formula; symmetry; method; HSE06 mean hole effective mass m_h* [mₑ]
Cu₄CdZnGe₂S₈; P4̄2m, no. 111; HSE06 with spin-orbit coupling where it matters, averaged at 300 K, over all directions; 0.84
BaCdAsF; P4/nmm, no. 129; HSE06 with spin-orbit coupling where it matters, averaged at 300 K, over all directions; 0.56